Calculated properties

B3LYP-D4/C-PCM with 12 explicit outer waters predicts that aqueous [TaOCl(OH)4]²⁻ (octahedral, singlet) has a mean bond length from Ta to Cl of 2.919 Å, a mean bond length from Ta to oxo of 1.780 Å, a mean bond length from Ta to hydroxide of 2.021 Å, a number of hydrogen bonds donated to the outer waters of 3 and a number of hydrogen bonds accepted from the outer waters of 10.
r2SCAN predicts that a Ga atom (bonded to 4 O; 3.67 Å from the defect) at an O vacancy (charge 0; the missing O was bonded to 2 In and 1 Ga; nearest metals Ga at 1.7 Å, In at 1.9 Å, In at 2.0 Å, Ga at 3.7 Å and In at 3.7 Å) in amorphous indium gallium oxide with an atomic In:Ga ratio of 1:1 (remark: not checked against measurements; a learned potential made the glass; the structure isn't a minimum in HSE06; with the core hole its sign may differ) has an initial-state Ga 1s binding-energy shift (relative to its element's mean in the defect-free film) of -0.22 eV and an initial-state Ga 1s binding-energy shift (relative to the same atom without the defect) of 0.02 eV.
r2SCAN with a full core hole gives an O atom (neighbours Ga at 1.84 Å (which has 4 O), Zn at 1.94 Å (4 O), Zn at 2.00 Å (4 O), In at 2.41 Å (5 O)) in amorphous In-Ga-Zn oxide (In:Ga:Zn = 1:1:4) (defect-free, quenched sample 3, 1 eV broadening, energy scale calibrated to ZnO's measured peak) (remark: such values missed their lab check; a learned potential made the glass) an onset of the O K-edge absorption (where the cross-section reaches 0.25 Mb) of 532.32 eV, a centroid of the O K-edge absorption (over 528 to 548 eV) of 538.64 eV, a peak energy of the O K-edge absorption (1st of 2 peaks) of 536.7 eV and a peak energy of the O K-edge absorption (2nd of 2 peaks) of 543.9 eV.
RPBE predicts that Ag_{Ru} in hcp ruthenium [P6₃/mmc] (remark: the same calculation in PBEsol missed its lab check) has a lowest principal value of the elastic dipole (positive if it expands the crystal) of 5.6 eV, a middle principal value of the elastic dipole (positive if it expands the crystal) of 5.6 eV and a highest principal value of the elastic dipole (positive if it expands the crystal) of 8.1 eV.
HSE06 predicts that an interstitial N2 molecule in amorphous In-Ga-Zn oxide (In:Ga:Zn = 1:1:2) (at a site beside a void where it rests at charge 0 as an N2 molecule, with N bonded to no metal, and N bonded to no metal, Fermi level at the conduction band minimum, against N2 gas) (remark: a learned potential made the glass; not checked against measurements; without dispersion; one site in one model) has a formation energy (charge 0) of 1.14 eV.
HSE06 at r2SCAN's lattice predicts that Ge on Si's site next to interstitial H in β-Si3N4 [P63/m] (charge +1, C1 symmetry, local vibrational mode: the 2nd highest of 4, a bend or wag of H across its bond to N) has a harmonic wavenumber of 1401 cm-1.
HISS predicts that H interstitial defect in the vicinity of the orthorhombic Hf₀.₅Zr₀.₅O₂(100)/a-SiO₂ interface (z = 1.4 Å into a-SiO₂ (z = 0 at interface 2), nearest bonded atoms 1 O at q = +1, 1 Hf and 1 Zr at q = -1) (remark: one site in one model; its depth differs with its charge; the same calculation in HSE06 missed its lab check) has a transition level above valence band of orthorhombic Hf0.5Zr0.5O2 (+1/-1) of 5.38 eV.
HSE06 on r2SCAN geometries gives a Zn atom (bonded to 4 O; 3.98 Å from the defect) at an O vacancy holding two H (charge +2; as one H on metal and a hydroxyl; the missing O was bonded to 1 In and 3 Zn; nearest metals Zn at 1.9 Å, Zn at 1.9 Å, In at 2.4 Å, Zn at 2.5 Å and Zn at 3.0 Å) in amorphous In-Zn oxide (In:Zn = 1:3) (remark: such values missed their lab check; a learned potential made the glass) a quadrupole coupling C_Q of ⁶⁷Zn of -19.2 MHz.
r2SCAN gives an O atom (bonded to 2 Ga and 1 Zn; 3.38 Å from the defect) at an O vacancy holding two H (charge +2; as one H on metal and a hydroxyl; the missing O was bonded to 2 In and 1 Zn; nearest metals In at 2.0 Å, Zn at 2.5 Å, Zn at 2.8 Å, Zn at 3.7 Å and Ga at 4.0 Å) in InGaZnO₄ in a low-density amorphous state at 4.75 g/cm³ (remark: not checked against measurements; a learned potential made the glass; includes a lasting rearrangement of the glass; without the cell's charged background, about 0.2 eV higher per unit of positive charge; with the core hole its sign may differ) an initial-state O 1s binding-energy shift (relative to its element's mean in the defect-free film) of 0.39 eV and an initial-state O 1s binding-energy shift (relative to the same atom without the defect) of -0.14 eV.
r2SCAN predicts that a nearest-neighbor C_{Al}–V_{Al} pair in sapphire (aluminum oxide) (C3-symmetric defect with net charge -2) has a mean distance from C to 3 O neighbours (for the defect's C) of 1.289 Å and a net spin moment of 0 μB.
r2SCAN gives an O atom (neighbours In at 2.10 Å (which has 6 O), In at 2.11 Å (5 O), Zn at 2.14 Å (4 O), In at 2.18 Å (4 O); 2.7 Å from the defect) at an O vacancy (charge 0; the missing O was bonded to 3 In and 1 Zn; nearest metals Zn at 1.9 Å, In at 2.0 Å, In at 2.1 Å, In at 2.3 Å and In at 3.7 Å) in amorphous In-Ga-Zn oxide (In:Ga:Zn = 4:1:1) (remark: not checked against measurements; a learned potential made the glass; it may ionize in a larger cell; with the core hole its sign may differ) an initial-state O 1s binding-energy shift (relative to its element's mean in the defect-free film) of 0.60 eV and an initial-state O 1s binding-energy shift (relative to the same atom without the defect) of 0.42 eV.
PBEsol predicts that S substituting for Al at the metastable Σ5 (310)[001] symmetric tilt grain boundary in θ-CuAl₂ (one solute per 0.91 nm² of boundary area) (remark: not checked against measurements) has a Rice-Wang change in the work of separation per solute atom (negative if embrittling) (solute at its most stable site on either fracture surface) of -0.45 eV.
HSE06-D3(BJ)//r2SCAN+rVV10 with a ωB97M-V cluster correction predicts that the reaction H(g) + H* → H2(g) (abstraction by a radical) at a surface Ge atom on Ge(111):H (1.25 nm² slab cell) (remark: not checked against measurements) has a reaction energy (from the separated reactants to the separated products) of -1.45 eV, a reaction energy (from the separated reactants to the adsorbed products, before desorption) of -1.48 eV and a desorption energy of the gaseous product of 0.03 eV.
r2SCAN gives an In atom (bonded to 5 O; 3.33 Å from the defect) at an O vacancy holding one H (charge +1; as H on metal; the missing O was bonded to 3 In; nearest metals In at 2.0 Å, In at 2.5 Å, Zn at 2.8 Å, In at 2.9 Å and In at 3.3 Å) in a-In–Ga–Zn–O with cation ratio In:Ga:Zn = 4:2:3 (remark: not checked against measurements; a learned potential made the glass; without the cell's charged background, about 0.2 eV higher per unit of positive charge; with the core hole its sign may differ) an initial-state In 1s binding-energy shift (relative to its element's mean in the defect-free film) of 0.12 eV and an initial-state In 1s binding-energy shift (relative to the same atom without the defect) of -0.06 eV.
PBE0-D3(BJ)//ωB97X-D3(BJ) gives the vapor-phase ligand metathesis of SiH₂Cl₂ with Zn(C₂H₅)₂ giving SiHCl₂CH₂CH₃ and ZnH(C₂H₅) (remark: not checked against measurements) a reaction enthalpy at 298 K of -44.5 kJ/mol.
CCSD(T)//PBE0-D3(BJ) predicts that the gas-phase reaction AlH2(NiPr2) → AlH + HNiPr2 (remark: not checked against measurements) has a reaction enthalpy at 298 K of 200.0 kJ/mol.
r2SCAN+rVV10 gives the reaction [C2H3O2]* + Mo(C6H6)2 → [C2H3O2]Mo(C6H6)* + C6H6 at a full inhibitor layer of acetic acid (bound by AcOH + OH* → C2H3O2* + H2O; 3.4 per nm²) on a-SiO₂ slab with 4.1 surface OH per nm² (lateral cell area: 1.45 nm²) (remark: not checked against measurements; a structure isn't fully relaxed; from a constrained structure, not a true saddle; one patch of a glass that a learned potential made; the slab has a lower form) a transition-state energy (relative to the separated reactants) of 1.36 eV.
PBEsol predicts that an adsorbed molybdenum atom on the (321) facet of bcc molybdenum (larger 144-site slab cell, bulk-terminated surface) (remark: the same calculation in r2SCAN missed its lab check) has a migration barrier (along [-111]) of 0.70 eV and a migration barrier (across [-111]) of 1.68 eV.
HSE06 predicts that Cᵢ in 4H-silicon carbide (most stable geometry for each charge state) (remark: not checked against measurements) has a change in formation energy at a hydrostatic volume change of -1.5% (charge +1, Fermi level at the valence band top) of 259 meV, a change in formation energy at a hydrostatic volume change of +1.5% (charge +1, Fermi level at the valence band top) of -252 meV, a change in formation energy at -2% biaxial strain in the (001) plane (charge +1, Fermi level at the valence band top) of 707 meV, a change in formation energy at +2% biaxial strain in the (001) plane (charge +1, Fermi level at the valence band top) of -546 meV, a change in formation energy at -1% strain under uniaxial stress along [100] in the most favourable orientation (charge +1, Fermi level at the valence band top) of 127 meV and a change in formation energy at +1% strain under uniaxial stress along [100] in the most favourable orientation (charge +1, Fermi level at the valence band top) of -170 meV.
rev-vdW-DF2 predicts that SiClOC(CH₃)(CHC(CH₃)(O))* → SiOC(CH₃)(CHC(CH₃)(O))* + Cl* on Co/Si-terminated CoSi(100) (remark: a lower path, on which other bonds change too, may exist) has a Si-Cl distance in the transition state (breaking bond) of 2.85 Å, a magnitude of the transition state's imaginary frequency (rigid slab) of 102 cm-1, a net Bader charge on the adsorbate in the transition state of -1.01 e and a zero-point correction to the forward barrier of -0.02 eV.
r2SCAN+rVV10 gives the reaction [C2H5O]* + Hf(NMe2)4 → NMe2* + [C2H5O]Hf(NMe2)3 (Hf(NMe2)4 = tetrakis(dimethylamido)hafnium) at a full inhibitor layer of ethanol (bound by EtOH + OH* → C2H5O* + H2O; 4.1 per nm²) on amorphous TiO2 with 4.1 OH per nm² (1.46 nm² cell) (remark: not checked against measurements; one patch of a glass that a learned potential made) a reaction energy (from the separated reactants to the separated products) of -0.09 eV.
PBEsol (partly with r2SCAN force constants) + T-matrix and Boltzmann transport predicts that As_{Zn} in zincite (zinc oxide) (charge +1, defect conc. 1E20 cm-3, w/o free-carrier scattering) (remark: the same calculation in r2SCAN missed its lab check on dopants that give free carriers; the defect's scattering is probably a little low; rough, as an atom is too loosely held to be harmonic; rough, as it relaxed to another structure than r2SCAN's; that move may be an artifact of one k-point) has a lattice thermal conductivity at 300 K (perpendicular to c) of 16.4 W/(m K) and a lattice thermal conductivity at 300 K (along c) of 20.2 W/(m K).
HSE06 gives interstitial F in Pb2ZrTiO6 [R3m] (remark: a lower state may be missing; the guest may have taken a host atom's site; a further charge may be stable; this method missed its lab check) a highest stable charge of 1 e.
optB88-vdW//rev-vdW-DF2 gives an adlayer of atomic Cl on Si-terminated C49-TiSi2(021) (axes a < c < b) (1.36 nm² cell) (remark: not checked against measurements; the surface itself rearranges) a mean formation energy per adsorbate (8.8 per nm², against Cl2(g)) of -2.07 eV.
r2SCAN+rVV10 predicts that SiCl₄ adsorbed on a clean amorphous HfO₂ surface (coverage 0.84 × 10¹⁴ cm⁻², molecular state) (remark: one small patch, and a learned potential made the glass; at best metastable, as a reacted form is lower in r2SCAN+rVV10) has a shortest bond from adsorbate Cl to surface Hf of 2.66 Å, a shortest bond from adsorbate Si to surface O of 1.70 Å and a largest change in Si-Cl bond length on adsorption of 0.227 Å.
scalar-relativistic r2SCAN gives the boron–silicon neutral-atom pair in isolation (screened-to-unscreened ratio of the internuclear potential, for the lowest state found) (remark: not checked against measurements) a screening function (0.3 Å apart) of 0.236, a screening function (0.35 Å apart) of 0.195, a screening function (0.4 Å apart) of 0.160, a screening function (0.45 Å apart) of 0.131, a screening function (0.5 Å apart) of 0.108 and a screening function (0.6 Å apart) of 0.0751.
HISS gives Zn_{Si} in diamond cubic silicon (net spin moment: 1 μB for charge -1, 0 μB for charge -2) (remark: this level is far from its measurements; this method missed its lab check) a transition level above valence band (-1/-2) of 0.83 eV and a transition level below conduction band (-1/-2) of 0.59 eV. Measurements on Si (Fd-3m) find a defect level above the valence band of 617 meV (single crystal, for Zn, double acceptor, -/2- transition, thermal activation energy, capacitance and current transients) and a defect level below the conduction band of 0.55 eV (for Zn, double acceptor, -/2-).
scalar-relativistic PBE0 predicts that the nickel–yttrium neutral-atom pair in isolation (lowest potential curve found, separated-atom asymptote set to zero) (remark: not checked against measurements) has an interaction energy (0.25 Å apart) of 11056.2 eV, an interaction energy (0.3 Å apart) of 7192.9 eV, an interaction energy (0.35 Å apart) of 4785.0 eV, an interaction energy (0.4 Å apart) of 3335.1 eV, an interaction energy (0.45 Å apart) of 2385.7 eV and an interaction energy (0.5 Å apart) of 1736.7 eV.
r2SCAN with semicore states predicts that an O atom (bonded to 4 In at 2.16 to 2.29 Å) in a-In–Ga–Zn–O with cation ratio In:Ga:Zn = 10:1:1 (quenched, defect-free, sample ID 1) (remark: such values missed their lab check; a learned potential made the glass) has a quadrupole coupling C_Q of ¹⁷O of -1.70 MHz.
rev-vdW-DF2 gives the reaction SiH3CH3* → SiH2CH3* + H* on W(110) (remark: it probably has a faster way to split) a Si-H distance in the transition state (breaking bond) of 1.93 Å, a magnitude of the transition state's imaginary frequency (rigid slab) of 322 cm-1, a net Bader charge on the adsorbate in the transition state of -0.64 e and a zero-point correction to the forward barrier of -0.03 eV.
scalar-relativistic MP2 gives the potassium–rhenium neutral-atom pair in isolation (lowest potential curve found, separated-atom asymptote set to zero) (remark: not checked against measurements; lacks spin-orbit coupling, which matters here) an interaction energy (1 Å apart) of 141.3 eV, an interaction energy (1.1 Å apart) of 90.37 eV, an interaction energy (1.2 Å apart) of 59.16 eV, an interaction energy (1.3 Å apart) of 39.36 eV, an interaction energy (1.4 Å apart) of 26.35 eV and an interaction energy (1.5 Å apart) of 17.56 eV.
LDA gives t-phase ZrO₂ (P42/nmc) with 6.25% Er (cation-site basis) and 1.56% compensating O vacancies (O-site basis) (-2% biaxial strain relative to the polar phase's (001) plane, lowest-energy orientation for this phase, one Zr₃₀Er₂O₆₃ SQS cell) (remark: not checked against measurements) a shortest edge of the pseudocubic cell of 4.930 Å, a middle edge of the pseudocubic cell of 5.079 Å and a longest edge of the pseudocubic cell of 5.115 Å.